First-principles data

β-Si3N4(0001) with 6.0 NH2 and 6.0 NH per nm², surface N atom (bonded to H and Si, and to Si of the adsorbate; 0.1 Å below the adsorbate-free surface's top heavy atom) beside the adsorbed product of the step N-H* + N-SiH(NMe2)2* → (N)2SiH(NMe2)* + HNMe2 (earlier: SiH(NMe2)3 binds at N-H and loses NMe2 as HNMe2), coverage 0.67 per nm²
functional: HSE06 ΔSCF on r2SCAN+rVV10 geometries
remark: its lab check passed, but had no case like this; the product may have lower forms
core-level N 1s binding energy (from the vacuum level of the adsorbate-free surface, calibrated to one measured line): 401.13 eV
core-level N 1s binding-energy shift (relative to the substrate's own line): 0.69 eV